First-principles data

| Formula | Case | Method | Remark | Result |
|---|---|---|---|---|
| In-Zn-O in the amorphous phase (In:Zn at. ratio 1:1) | O atom (bonded to 2 In and 3 Zn at 1.95 to 2.50 Å), quenched structure 4, no defects | r²SCAN | such values missed their lab check; a learned potential made the glass | ¹⁷O quadrupole coupling C_Q (eQV_zz/h) 3.04 MHz; quadrupole asymmetry parameter η 0.81 |
| amorphous InGaZnO4 with a low mass density of 5.53 g cm⁻³ | O atom (bonded to 2 In and 2 Zn; 3.85 Å from the defect) at an O vacancy (charge 0; the missing O was bonded to 3 In and 1 Ga; nearest metals In at 2.2 Å, Ga at 2.2 Å, In at 2.4 Å, In at 2.8 Å and In at 3.0 Å) | LAK on r2SCAN geometries | such values missed their lab check; a learned potential made the glass | ¹⁷O quadrupole coupling C_Q (eQV_zz/h) -3.33 MHz |
| amorphous In-Ga-Zn oxide (In:Ga:Zn = 4:2:3) | O atom (bonded to 4 In at 2.08 to 2.19 Å), defect-free, quenched sample 2 | r2SCAN with semicore states | such values missed their lab check; a learned potential made the glass | ¹⁷O quadrupole coupling C_Q (eQV_zz/h) 1.13 MHz |
| amorphous indium gallium zinc oxide with an atomic ratio of In:Ga:Zn = 2:1:3 | O atom (bonded to 2 In, 1 Ga and 1 Zn; 3.65 Å from the defect) at interstitial H (charge -1; as a hydroxyl; nearest metals Ga at 2.4 Å, Zn at 2.5 Å, Zn at 2.5 Å, In at 2.5 Å and Zn at 2.6 Å) | HSE06 on r2SCAN geometries | such values missed their lab check; a learned potential made the glass; it may ionize in a larger cell; metals trap two of the electrons, and in HSE06 such forms are almost never as stable as charge +1; includes a lasting rearrangement of the glass | ¹⁷O quadrupole coupling C_Q (eQV_zz/h) 2.77 MHz |
| amorphous indium gallium zinc oxide with an atomic ratio of In:Ga:Zn = 1:3:6 | O atom (bonded to 1 Ga and 2 Zn; 3.70 Å from the defect) at an O vacancy holding two H (charge +2; as one H on metal and a hydroxyl; the missing O was bonded to 1 In, 1 Ga and 2 Zn; nearest metals Ga at 1.9 Å, Zn at 2.0 Å, Zn at 2.2 Å, In at 3.1 Å and Ga at 3.5 Å) | LAK on r2SCAN geometries | such values missed their lab check; a learned potential made the glass | ¹⁷O quadrupole coupling C_Q (eQV_zz/h) 3.78 MHz |
| amorphous In-Ga-Zn oxide (In:Ga:Zn = 2:1:1) | O atom (bonded to 1 In, 1 Ga and 1 Zn; 3.72 Å from the defect) at an O vacancy (charge +2; the missing O was bonded to 2 In and 2 Zn; nearest metals Zn at 1.8 Å, Zn at 2.1 Å, In at 2.3 Å, In at 2.7 Å and Ga at 3.3 Å) | LAK on r2SCAN geometries | such values missed their lab check; a learned potential made the glass; includes a lasting rearrangement of the glass | ¹⁷O quadrupole coupling C_Q (eQV_zz/h) 4.76 MHz |